First-principles data

According to r2SCAN+rVV10, one Ar atom in amorphous Al2SiO5 (at one cell's lowest site, centred 2.48 Å from the nearest atom of the undisturbed glass, closest contact Ar to O 2.80 Å) (remark: not checked against measurements; a learned potential made the glass; bonds of the glass change; counted from a lower form of the glass) has an E_sol (vs. free gas, < 0 if bound) of 0.59 eV and a ZPE correction to E_sol of 0.03 eV. At the optB86b-vdW on r2SCAN geometries level, Au on Ti's site in TiC (Fm-3m) (rich limits set by the pure elements or spontaneous vacancies, ignoring other compounds) (remark: not checked against measurements) shows a dissolution energy of Au from bulk Au (Ti-rich) of 5.92 eV and a dissolution energy of Au from bulk Au (C-rich) of 5.06 eV. At the DFT-r2SCAN level, the F_{i} defect in NbAl3 (niobium trialuminide) (#139) (most stable site, F next to 2 Al and 1 Nb, F taken from F2 gas) (remark: not checked against measurements) shows a solution energy without ZPE correction of -0.70 eV and a ZPE-corrected solution energy of -0.66 eV. At the DFT-r2SCAN level, the V_Zr–H complex in ZrC (zirconium carbide) (#225) (H next to 5 Zr, host C displaced off the lattice sites, including the vacancy's formation, H taken from H2 gas, removed Zr referred to the pure element) (remark: not checked against measurements) shows a solution energy without ZPE correction of 6.90 eV and a ZPE-corrected solution energy of 6.92 eV. At the DFT-r2SCAN level, In on Si's site in TiSi2 (Fddd) (rich limits set by the pure elements or spontaneous vacancies, ignoring other compounds) (remark: not checked against measurements) shows a dissolution energy of In from bulk In (Ti-rich) of 0.97 eV and a dissolution energy of In from bulk In (Si-rich) of 1.76 eV. At the r2SCAN+rVV10 level, one H2O molecule in amorphous SiO2 (at one cell's lowest site, centred 2.82 Å from the nearest atom of the undisturbed glass, closest contact H to O 2.39 Å) (remark: not checked against measurements; a learned potential made the glass) shows an E_sol (vs. free gas, < 0 if bound) of -0.54 eV and a ZPE correction to E_sol of 0.06 eV. At the DFT-r2SCAN level, interstitial H in WN (Pm-3m) (most stable site, H next to 6 W, H taken from H2 gas) (remark: not checked against measurements) shows a solution energy without ZPE correction of 0.12 eV and a ZPE-corrected solution energy of 0.13 eV. At the r2SCAN+rVV10 level, one HF molecule in borophosphosilicate glass with three B and two P to 14 Si (modelled as Si28B6P4O75) (at one cell's lowest site, centred 2.1 Å from the nearest atom of the undisturbed glass, closest contact H to O 1.39 Å) (remark: not checked against measurements; the glass is a bond-switching model; for the intact gas, which may also react with the glass) shows an E_sol (vs. free gas, < 0 if bound) of -0.71 eV and a ZPE correction to E_sol of 0.07 eV. According to optB86b-vdW on r2SCAN geometries, the W_{i} defect in HfN (hafnium nitride) (#225) (remark: not checked against measurements) has a solution energy of W relative to bulk W of 11.42 eV. At the r2SCAN+rVV10 level, one CO molecule in hydrogenated amorphous SiCN with 21 atomic percent hydrogen (simulated as Si46N32C26H28) (at one cell's lowest site, centred 2.16 Å from the nearest atom of the undisturbed glass, closest contact O to H 2.48 Å) (remark: not checked against measurements; the glass is a bond-switching model; bonds of the glass change; for the intact gas, which may also react with the glass; counted from a lower form of the glass) shows an E_sol (vs. free gas, < 0 if bound) of -0.37 eV and a ZPE correction to E_sol of 0.03 eV. According to DFT-r2SCAN, Ru on Ta's site in Ta (Im-3m) (remark: not checked against measurements) has a solution energy of Ru relative to bulk Ru of -1.27 eV. At the DFT-r2SCAN level, Ge dissolved interstitially in amorphous silicon nitride SiN:H with 20% H (charge 0, mean over cells' lowest sites) (remark: not checked against measurements; the glass is a bond-switching model; the guest binds to a flaw of the glass in some cells) shows a solution energy relative to bulk Ge of 1.41 eV and a solution energy relative to a free germanium atom of -2.47 eV. At the PBEsol on r2SCAN geometries level, an extra W atom in amorphous Ru80P20 (relaxed from the largest voids, mean over sites) (remark: not checked against measurements; a learned potential made the glass) shows a solution energy relative to bulk W of 0.52 eV. At the PBEsol on r2SCAN geometries level, the Al_{Ti} defect in TiN (titanium nitride) (#225) (remark: not checked against measurements) shows a defect formation energy of dissolved Al, chemical potentials fixed by bulk Al and bulk Ti of 1.74 eV. According to r2SCAN+rVV10, one Ne atom in a-Si4O5N2 (at one cell's lowest site, centred 2.91 Å from the nearest atom of the undisturbed glass, closest contact Ne to O 2.93 Å) (remark: not checked against measurements; a learned potential made the glass) has an E_sol (vs. free gas, < 0 if bound) of -0.16 eV and a ZPE correction to E_sol of 0.01 eV. At the r2SCAN+rVV10 on r2SCAN geometries level, an extra Sr atom in organosilicate glass (SiCOH) with two methyl groups to three Si (charge +2, Fermi level at mid-gap, mean over cells' lowest sites) (remark: not checked against measurements; the glass is a bond-switching model) shows a solution energy relative to bulk Sr of -1.71 eV and a solution energy relative to a free strontium atom of -3.69 eV.